Calculated properties

Within rev-vdW-DF2, the reaction Ru(Me-amd)2(CO)2* → Ru(Me-amd)2(CO)* + CO* on Ru(0001) precovered with 5.0 O per nm² (1.59 nm² cell, Me-amd: N,N'-dimethylacetamidinate) (remark: this method missed its lab check on clean surfaces' barriers) is found to have an activation barrier from the adsorbed reactant of 0.46 eV and an energy of the transition state relative to the gas-phase reactant of -3.37 eV.
Within r2SCAN+rVV10//rev-vdW-DF2, the reaction IrCp(CO)2* → Ir(CO)2* + (Cp)* on Ir(211) precovered with 7.7 NH per nm² (supercell area of 1.82 nm²) (remark: the same calculation in rev-vdW-DF2 missed its lab check on clean surfaces' barriers; the barrier may be too high, as the path starts above the reactants' lowest state) is found to have an activation barrier from the adsorbed reactant of 0.48 eV and an energy of the transition state relative to the gas-phase reactant of -2.93 eV.
Within optB88-vdW//rev-vdW-DF2, SiHCl₃* dissociation to SiCl₃* + H* over F-precovered (13.2 nm⁻²), Si-terminated C54-TiSi₂(111) (supercell area of 1.36 nm²) (remark: the same calculation in rev-vdW-DF2 missed its lab check on clean surfaces' barriers; the surface itself rearranges; the layer rearranges into a lower form than its reference; the barrier may be too high, as the path starts above the reactants' lowest state; counts from the reactant's rearranged layer; the top may be too high, as its layer is in a higher form than the reactant's; the search may have missed a lower arrangement of the layer; may include a further rebuilding of the surface; the layer is metastable) is found to have an activation barrier from the adsorbed reactant of 2.24 eV.
Within optB88-vdW//rev-vdW-DF2, the elementary step *BOC(CF₃)(CHC(CF₃)(O)) → *hfac + *B over Rh(100) (hfac: hexafluoroacetylacetonate) (remark: the same calculation in rev-vdW-DF2 missed its lab check) is found to have an activation barrier from the adsorbed reactant of 1.08 eV.